Simulation summary

crystal & symmetry & functional & mean electron mass [electron masses] & expt. \\
\hline
ScHBrCl & P63mc & r²SCAN+rVV10 & 2.20 & - \\
C10H10Cl2 & P21 & r²SCAN+rVV10 & 1.60 & - \\
K$_{2}$Na$_{3}$H$_{5}$ & C2/m, #12 & r²SCAN & 0.59 & - \\
PbMnBr$_{6}$ & P$\bar{3}$1m, #162 & r²SCAN+U+rVV10 & 5.40 & - \\
RaPa$_{2}$S$_{6}$ & P$\bar{3}$1m, #162 & r²SCAN+rVV10 & 7.80 & - \\
CsMgVI$_{6}$ & C2, #5 & r²SCAN+U+rVV10 & 5.00 & - \\
C2H9Cl2NNiO4 & P21 & r²SCAN+U+rVV10 & 26.00 & - \\
Sr$_{2}$ScRhO$_{5}$ & Cmc2$_{1}$, #36 & r²SCAN & 1.80 & - \\
Na3FeSiO4(BO3) & P21/m & r²SCAN+U & 30.00 & - \\
C$_{16}$H$_{19}$BrN$_{2}$O$_{2}$ & P2$_{1}$, #4 & r²SCAN+rVV10 & 4.90 & - \\
cubic Ag2O & Pn-3m & r²SCAN & 0.53 & electron mass = 0.7 m_e \\
MgMnF$_{4}$ & Cm, #8 & r²SCAN+U & 0.56 & - \\
C$_{11}$H$_{14}$N$_{2}$O$_{4}$ & P2$_{1}$, #4 & r²SCAN+rVV10 & 20.00 & - \\
Cs$_{6}$CdBr$_{8}$ & Fm$\bar{3}$m, #225 & r²SCAN+rVV10 & 0.54 & - \\
Cs$_{2}$ThPu$_{3}$O$_{12}$ & C2/m, #12 & r²SCAN & 4.60 & - \\
Na$_{3}$Lu(CO$_{3}$)$_{3}$ & Ama2, #40 & r²SCAN & 0.79 & - \\
C$_{10}$H$_{12}$N$_{4}$O$_{5}$S$_{2}$Zn & C2/c, #15 & r²SCAN+rVV10 & 3.10 & - \\
NaAlTe$_{2}$ & I$\bar{4}$2d, #122 & r²SCAN+rVV10 & 0.28 & - \\
FrCoFeF$_{6}$ & Imma, #74 & r²SCAN+U & 11.00 & - \\
KBiMgS$_{3}$ & P2$_{1}$/m, #11 & r²SCAN+rVV10 & 0.69 & - \\
RbK2Al3F12 & R-3m & r²SCAN & 0.58 & - \\
BaSiF$_{6}$ & R$\bar{3}$m, #166 & r²SCAN & 0.71 & - \\
GeSb$_{4}$Se$_{7}$ & P$\bar{3}$m1, #164 & r²SCAN+rVV10 & 0.19 & - \\
Ba$_{3}$P$_{14}$ & P2$_{1}$/c, #14 & r²SCAN & 0.93 & - \\
In$_{2}$SiF$_{6}$ & P6$_{3}$mc, #186 & r²SCAN & 1.30 & - \\
C$_{10}$H$_{6}$Cl$_{2}$N$_{2}$S$_{2}$ & P$\bar{1}$, #2 & r²SCAN+rVV10 & 1.10 & - \\
Na2Ag2CaCl6 & C2/m & r²SCAN+rVV10 & 0.41 & - \\
C$_{12}$H$_{12}$Cl$_{2}$N$_{2}$Pt & C2/c, #15 & r²SCAN+rVV10 & 4.20 & - \\
Sr$_{5}$InSe$_{6}$ & C2/m, #12 & r²SCAN+rVV10 & 5.90 & - \\
Ca3RhO6 & R-3 & r²SCAN & 6.10 & - \\
Sr$_{3}$NiInO$_{6}$ & C2/c, #15 & r²SCAN+U & 4.20 & - \\
CsAgInBr$_{6}$ & C2, #5 & r²SCAN+rVV10 & 17.00 & - \\